hydroxylated monoclinic HfO2(-111), with 2.3 terminal OH and 2.3 bridging OH per nm², reaction O-H* + Ru(tmm)(CO)3 → O-Ru(CO)3(tmm·H)* (Ru(tmm)(CO)3 = tricarbonyl(trimethylenemethane)ruthenium), 1.31 nm² cell, gas at 10 Pa; transition-state theory on ωB97M-V//r2SCAN+rVV10 (remark: r2SCAN+rVV10 missed its lab check on sticking probabilities; a lower path may exist; includes a surface proton's move; the adsorbed and transition states count from slightly different forms of the surface; the product can fall back, so it assumes a further step that takes 1 s; the reference surface relaxed to a lower form; the surface rearranged as it relaxed; with estimated vibrations); log10 of the net turnover frequency in s⁻¹ at 150 °C, neglecting competing reactions: -10.6; log10 of the net turnover frequency in s⁻¹ at 250 °C, neglecting competing reactions: -10.8; log10 of the net turnover frequency in s⁻¹ at 350 °C, neglecting competing reactions: -11.4; log10 of the net turnover frequency in s⁻¹ at 450 °C, neglecting competing reactions: -11.9
amorphous SiO2 with 4.1 Si-CH3 per nm², reaction Ru(PhEt)(Et-chd) → Ru(PhEt)* + Et-chd (Ru(PhEt)(Et-chd) = (1-ethyl-1,4-cyclohexadiene)(ethylbenzene)ruthenium), 1.45 nm² cell; ωB97M-V//r2SCAN+rVV10 (remark: r2SCAN+rVV10 missed its lab check on barriers; a lower path may exist; from a constrained structure, not a true saddle; may include the release of crowding strain; one patch of a glass that a learned potential made; the slab may have a lower form); energy barrier with respect to the adsorbed state: 2.82 eV; ΔETS (vs. separated reactants): 1.97 eV